DFT results

Mo segregated at the Σ9 (114)[1-10] symmetric tilt grain boundary in bcc W, area per solute atom of 0.85 nm²; r²SCAN (remark: not checked against measurements); surface segregation energy from a substitutional site in bulk W, solute left at its as-cleaved site (negative if bound) -0.28 eV